DFT results

two-atom system of uncharged Ni and Ag in free space, lowest-lying electronic state obtained
functional: scalar-relativistic r²SCAN
energy spacing of the two most stable electronic configurations identified at an interatomic distance of 1.4 Å: 0.63 eV
energy spacing of the two most stable electronic configurations identified at an interatomic distance of 1.5 Å: 0.45 eV
energy spacing of the two most stable electronic configurations identified at an interatomic distance of 1.6 Å: 0.33 eV
energy spacing of the two most stable electronic configurations identified at an interatomic distance of 1.8 Å: 0.15 eV
energy spacing of the two most stable electronic configurations identified at an interatomic distance of 2 Å: 0.04 eV
energy spacing of the two most stable electronic configurations identified at an interatomic distance of 2.2 Å: 0.13 eV

two-atom system of uncharged S and Os in free space, lowest-lying electronic state obtained
functional: scalar-relativistic r²SCAN
energy spacing of the two most stable electronic configurations identified at an interatomic distance of 0.35 Å: 0.49 eV
energy spacing of the two most stable electronic configurations identified at an interatomic distance of 0.6 Å: 0.16 eV
energy spacing of the two most stable electronic configurations identified at an interatomic distance of 0.7 Å: 0.05 eV
energy spacing of the two most stable electronic configurations identified at an interatomic distance of 1 Å: 0.03 eV
energy spacing of the two most stable electronic configurations identified at an interatomic distance of 1.1 Å: 0.16 eV
energy spacing of the two most stable electronic configurations identified at an interatomic distance of 1.4 Å: 0.85 eV